When solid Mo2Cl10 (molecular crystal, space group Pnma, 4 formula units per primitive cell) is calculated with rev-vdW-DF2 (remark: the crystal's electronic state is unsure), the volumetric mass density is 3.027 g/cm^3, the lattice constant along the shortest cell axis is 6.021 Å, the second-largest lattice constant is 11.345 Å and the greatest of the three unit-cell edge lengths is 17.553 Å.
When solid Al6(C3H7N)6H6 (C3H7N has SMILES CC(C)[N-2]) (molecular crystal, space group P-1, 4 formula units per primitive cell) is calculated with rev-vdW-DF2, the volumetric mass density is 1.173 g/cm^3.
We ran r²SCAN+rVV10 on tetragonal (P42/nmc) HfO2:Sr with Sr at a cation-site fraction of 3.12% and compensating V_O at an O-site fraction of 1.56% (clamped to the polar phase's (111) plane at +3% biaxial strain, in its own lowest orientation, one quasi-random Hf31SrO63 cell) (remark: the tetragonal cell is distorted, and is tetragonal only on average) and found that its volumetric mass density is 10.055 g/cm^3 and its effective polar phonon wavenumber is 269 1/cm.
When Ti-substituted ZrO2 with the tetragonal P42/nmc structure and an Ti cation fraction of 6.25% (clamped to the polar phase's (111) plane at +1% biaxial strain, in its own lowest orientation, one quasi-random Zr30Ti2O64 cell) is calculated with r²SCAN+rVV10, the volumetric mass density is 5.940 g/cm^3 and the effective polar phonon wavenumber is 212 1/cm.
When tetragonal (P42/nmc) Hf0.5Zr0.5O2:Mg with Mg at a cation-site fraction of 3.12% and compensating V_O at an O-site fraction of 1.56% (clamped to the polar phase's (001) plane at -1% biaxial strain, in its own lowest orientation, one quasi-random Zr16Hf15MgO63 cell) is calculated with r²SCAN+rVV10, the volumetric mass density is 8.158 g/cm^3 and the effective polar phonon wavenumber is 194 1/cm.
When tetragonal (P42/nmc) Hf0.5Zr0.5O2 with Zn on 3.12% of the cation sites and compensating vacancies on 1.56% of the O sites (clamped to the polar phase's (111) plane at 0% biaxial strain, in its own lowest orientation, one quasi-random Zr16Hf15ZnO63 cell) is calculated with r²SCAN+rVV10, the volumetric mass density is 8.102 g/cm^3 and the effective polar phonon wavenumber is 185 1/cm.
When polar orthorhombic (space group No. 29, Pca2_1) HfO2 containing W on 12.5% of cation sites and compensating cation-site vacancies on 6.25% of cation sites (stress-free, one quasi-random Hf26W4O64 cell) is calculated with r²SCAN+rVV10, the volumetric mass density is 10.013 g/cm^3 and the effective polar phonon wavenumber is 287 1/cm.
When W72Si18N10 in amorphous form (melt-quenched) is calculated with DFT (PBEsol) (remark: a learned potential made the glass), the density d is 16.0 g/cm^3.
When the polar Pca2₁ phase of Hf0.5Zr0.5O2 with 18.8 cat.% Y and compensating vacancies on 4.69% of O sites (stress-free, one quasi-random Hf13Zr13Y6O61 cell) is calculated with r²SCAN+rVV10 (remark: the polar phase is strongly distorted; a more distorted form of the stress-free polar phase is lower), the volumetric mass density is 7.564 g/cm^3 and the effective polar phonon wavenumber is 272 1/cm.
When the polar Pca2₁ phase of ZrO2 with 9.38 cat.% Zn and compensating vacancies on 4.69% of O sites (stress-free, one quasi-random Zr29Zn3O61 cell) is calculated with r²SCAN+rVV10, the volumetric mass density is 5.859 g/cm^3 and the effective polar phonon wavenumber is 299 1/cm.
We ran rev-vdW-DF2 on solid C12H26Br2GeN2 (SMILES CC1C(C)[N](C(C)(C)C)[Ge]([Br])([Br])[N]1C(C)(C)C) (molecular crystal, space group P21/c, 4 formula units per primitive cell, hypothetical packing copied from the Si analogue, an ordered model of a disordered crystal) and found that its volumetric mass density is 1.675 g/cm^3 and its cell edge length parallel to the unique axis is 15.575 Å.
We ran r²SCAN+rVV10 on the tetragonal P42/nmc phase of Hf0.5Zr0.5O2 with Y (12.5% of cation sites) and Ce (6.25% of cation sites), charge-balanced by vacancies on 3.12% of the O sublattice (stress-free, one quasi-random Hf13Zr13Y4Ce2O62 cell) (remark: the tetragonal cell is distorted, and is tetragonal only on average; nearer to cubic than to tetragonal) and found that its volumetric mass density is 7.829 g/cm^3 and its effective polar phonon wavenumber is 270 1/cm.